PrNd4N5 in I4 / HSE06 (remark: 4f levels left out) / calculated energy band gap: 0.6 eV
Ag3Na2RbSb2 in R-3m / HSE06 / calculated energy band gap: 1.0 eV